According to r2SCAN meta-GGA, PdPtAs [#189] has a formation energy of -0.26 eV atom⁻¹. At the HSE06 hybrid DFT level, CaEu2H6 [#189] shows a formation energy of -0.61 eV atom⁻¹. At the r2SCAN+D4 level, HgPtO2 [#14] (treated as non-magnetic) shows a formation energy of -0.49 eV atom⁻¹. According to r2SCAN+rVV10, LuBiSe3 [P21/m] has a formation energy of -1.24 eV atom⁻¹.